With hybrid DFT (HSE06), we obtain for a Ga atom (bonded to 3 N at 1.91 to 2.00 Å and 1 O at 1.94 Å; bonded to the added O; 1.2 Å into the Al0.25Ga0.75N from the interface at the N face (000-1) of Al0.25Ga0.75N) at an N dangling bond (backed by two Al and one Ga) with O in place of the N (charge 0; 1.0 Å into the Al0.25Ga0.75N from the interface at the N face (000-1) of Al0.25Ga0.75N) in a stack of slab of Al0.25Ga0.75N with SiO2-covered polar faces (remark: one small model of the interface) a ground-state intrinsic atomic orbital (IAO) charge on the gallium atom of 0.95 e.